The complex formed by nitrogen on the oxygen site and chlorine on the oxygen site (NO–ClO) in α-alumina (R-3c) (charge +1, spin 1/2, about C1 symmetry, nucleus: O with 4 Al at 1.87 to 1.97 Å, 2.81 Å from the atom with the most spin) was studied in HSE06, where its net p spin on the atom (in its PAW sphere) equals 0.012 electrons.